First-principles data

We ran LC-ωPBE-D3(BJ)/SMD//B3LYP-D4 with no outer waters and a literature proton hydration energy on the aqueous half-reaction [Co(NH3)2(H2O)4]³⁺ + e⁻ ⇌ [Co(NH3)2(H2O)4]²⁺ (remark: the same calculation in ωB97M-V/SMD missed its lab check; the method's mean absolute error on like measurements is 0.44 V) and found that its standard reduction potential vs SHE is 1.83 V.
We ran PBE0-D3(BJ)/SMD//B3LYP-D4 with 12 explicit outer waters on the aqueous half-reaction [SnCl(OH)3(H2O)2] + 2 H⁺ + 2 e⁻ ⇌ [SnCl(OH)(H2O)2] + 2 H2O (remark: the method's mean absolute error on like measurements is 0.19 V) and found that its standard reduction potential vs SHE is 0.18 V.
We ran PBE0-D3(BJ)/SMD//B3LYP-D4 with no outer waters and a literature proton hydration energy on the aqueous half-reaction [Ru(C2H3N3)(H2O)5]³⁺ + e⁻ ⇌ [Ru(C2H3N3)(H2O)5]²⁺ (ligand, in any protonation state: 1,2,4-triazole) (remark: the same calculation in ωB97M-V/SMD missed its lab check; the method's mean absolute error on like measurements is 0.38 V) and found that its standard reduction potential vs SHE is 0.73 V.
We ran LC-ωPBE-D3(BJ)/SMD//B3LYP-D4 with no outer waters on the aqueous half-reaction [Co(OH)(H2O)5]²⁺ + H⁺ + e⁻ ⇌ [Co(H2O)6]²⁺ (remark: the same calculation in ωB97M-V/SMD missed its lab check; the method's mean absolute error on like measurements is 0.44 V) and found that its standard reduction potential vs SHE is 2.45 V.
We ran PBE0-D3(BJ)/SMD//B3LYP-D4 with no outer waters and a literature proton hydration energy on the aqueous half-reaction [CrF3(H2O)3] + e⁻ ⇌ [CrF3(H2O)]⁻ + 2 H2O (remark: the same calculation in ωB97M-V/SMD missed its lab check; the method's mean absolute error on like measurements is 0.38 V; a structure keeps a stray imaginary mode) and found that its standard reduction potential vs SHE is -0.73 V.
We ran PBE0-D3(BJ)/SMD//B3LYP-D4 with no outer waters and a literature proton hydration energy on the aqueous half-reaction [Ce(C4H4O6)(H2O)6]²⁺ + e⁻ ⇌ [Ce(C4H4O6)(H2O)6]⁺ (ligand, in any protonation state: L-tartrate) (remark: the same calculation in ωB97M-V/SMD missed its lab check; the method's mean absolute error on like measurements is 0.38 V) and found that its standard reduction potential vs SHE is 1.89 V.
We ran ωB97M-V/SMD//B3LYP-D4 with 12 explicit outer waters plus a DLPNO-CCSD(T) correction found without them on the aqueous half-reaction [SeO4]²⁻ + 2 H⁺ + 2 e⁻ ⇌ [SeO3]²⁻ + H2O (remark: the method's mean absolute error on like measurements is 0.09 V) and found that its standard reduction potential vs SHE is 0.81 V.
We ran ωB97M-V/SMD//B3LYP-D4 with 12 explicit outer waters on the aqueous half-reaction [MoCl3(OH)2(H2O)]⁻ + H⁺ + e⁻ ⇌ [MoCl3(OH)(H2O)2]⁻ (remark: the method's mean absolute error on like measurements is 0.19 V) and found that its standard reduction potential vs SHE is 0.37 V.
We ran r2SCAN-D4/SMD//B3LYP-D4 with no outer waters and a literature proton hydration energy on the electrochemical reduction of [Au(OH)2(H2O)2]⁺(aq) by 2 e⁻ to give [Au(OH)2]⁻(aq) with loss of 2 H2O (remark: the same calculation in ωB97M-V/SMD missed its lab check; the method's mean absolute error on like measurements is 0.26 V) and found that its standard reduction potential vs SHE is 0.94 V.
When the aqueous half-reaction [Ce(C2H5NO2)(OH)(H2O)5]³⁺ + H2O + e⁻ ⇌ [Ce(C2H4NO2)(H2O)7]²⁺ (ligand, in any protonation state: glycinate) is calculated with ωB97M-V/C-PCM//B3LYP-D4 with no outer waters and a literature proton hydration energy (remark: the same calculation in ωB97M-V/SMD missed its lab check), the standard reduction potential vs SHE is 2.00 V.
When the aqueous half-reaction [MoF2(OH)2(H2O)2] + H⁺ + e⁻ ⇌ [MoF2(OH)(H2O)3] is calculated with ωB97M-V/SMD//B3LYP-D4 with 12 explicit outer waters (remark: the method's mean absolute error on like measurements is 0.19 V), the standard reduction potential vs SHE is 0.04 V.
We ran PBE0-D3(BJ)/SMD//B3LYP-D4 with no outer waters on the aqueous half-reaction [Pd(OH)3(H2O)3]⁺ + 2 H⁺ + 2 e⁻ ⇌ [Pd(OH)(H2O)3]⁺ + 2 H2O (remark: the same calculation in ωB97M-V/SMD missed its lab check; the method's mean absolute error on like measurements is 0.38 V) and found that its standard reduction potential vs SHE is 1.60 V.
We ran PBE0-D3(BJ)/SMD//B3LYP-D4 with no outer waters and a literature proton hydration energy on the aqueous half-reaction [MoO(OH)(H2O)4]²⁺ + e⁻ ⇌ [Mo(OH)3(H2O)3]⁺ (remark: the same calculation in ωB97M-V/SMD missed its lab check; the method's mean absolute error on like measurements is 0.38 V) and found that its standard reduction potential vs SHE is 0.22 V.
We ran PBE0-D3(BJ)/SMD//B3LYP-D4 with 12 explicit outer waters on the aqueous half-reaction [VOF4(H2O)]⁻ + e⁻ ⇌ [VOF4(H2O)]²⁻ (remark: the method's mean absolute error on like measurements is 0.19 V) and found that its standard reduction potential vs SHE is 1.02 V.
We ran ωB97M-V/C-PCM//B3LYP-D4 with no outer waters and a literature proton hydration energy on the aqueous half-reaction [Fe(CH3N5)(OH)(H2O)4]²⁺ + e⁻ ⇌ [Fe(CH2N5)(H2O)5]⁺ (ligand, in any protonation state: 5-aminotetrazolate) (remark: the same calculation in ωB97M-V/SMD missed its lab check) and found that its standard reduction potential vs SHE is 1.35 V.
We ran r2SCAN-D4/SMD//B3LYP-D4 with no outer waters and a literature proton hydration energy on the aqueous half-reaction [WO2(OH)2(H2O)2] + e⁻ ⇌ [WO(OH)4(H2O)]⁻ (remark: the same calculation in ωB97M-V/SMD missed its lab check; the method's mean absolute error on like measurements is 0.26 V) and found that its standard reduction potential vs SHE is -1.08 V.